Computed values

PBEsol predicts that Zn2SeTe (space group R3m) (R3m order with 38% unlike pairs) has a configurational energy relative to the ordered R3m structure containing 25% unlike pairs of 0.906 meV per atom. PBEsol+D3 gives Hg2SSe (space group R3m, no. 160) (R3m order with 50% unlike pairs) (remark: doubtful: it includes the strain energy of another functional's geometry) a configurational energy relative to the ordered R3m structure containing 25% unlike pairs of 0.092 meV per atom. PET-MAD-S 1.6+D3(BJ) (machine-learned potential) predicts that InGaP2 (space group R3m, no. 160) (R3m order with 12% unlike pairs) has a configurational energy relative to the ordered R3m structure containing 25% unlike pairs of -0.958 meV per atom.